DFT results

DFT (r2SCAN) predicts that the Fe-Cd pair (Fe_{Ga}–Cd_{Ga}) in wurtzite GaN has a (0/1+) level relative to the valence band maximum of 0.04 eV and a (1-/0) level relative to the valence band maximum of 0.69 eV.
hybrid DFT (HSE06) predicts that interstitial Ti in ZrTiO4 (P2/c) (remark: further charges may be stable) has a (0/1+) level relative to the valence band maximum of 4.09 eV and a (0/1+) level's depth below the conduction band minimum of 0.65 eV.